Simulation summary

Crystal, Symmetry, Case, Theory, Remark, Result
HfAs2S2, R-3m, -, Boltzmann equation in r2SCAN+rVV10, without scattering by electrons, ratio of the lattice thermal conductivity in r2SCAN with dispersion forces at 300 K in the best direction to that in the worst 40.2; lattice thermal conductivity in its worst direction at 300 K by the Boltzmann equation in r2SCAN 0.62 W/(m K); mean lattice thermal conductivity at 300 K by the Boltzmann equation in r2SCAN 16.89 W/(m K)
tungsten sulfide selenide, P-3m1, temperature: 300, Boltzmann equation in r2SCAN+rVV10, -, "ratio of the lattice thermal conductivity in r2SCAN with dispersion forces at 300 K in the best direction to that in the worst 97.7; mean width of the phonons, as a share of their frequency, in r2SCAN with dispersion forces at 300 K 0.2 %; share of the lattice thermal conductivity that is tunnelling between modes at 300 K by the Boltzmann equation in r2SCAN 0.05 %"